Computed values

## α-cristobalite SiO2(101) with 4.9 single silanols per nm², band of the skeletal bend at CH bonded to two C and Ru (mixed with the antisymmetric Ru-C stretch of CH bonded to two C and Ru; the lower in wavenumber of 2 such; 2 modes per cell) at the reacting site before the step O-Ru(C5H5)* + HCOOH → O-Ru(O2CH)* + CpH (earlier: RuCp2 binds at O-H and loses Cp as CpH), 1.6 nm² cell
rev-vdW-DF2 results
remark: such values missed their lab check in r2SCAN+rVV10
intensity-weighted average harmonic wavenumber: 561 cm-1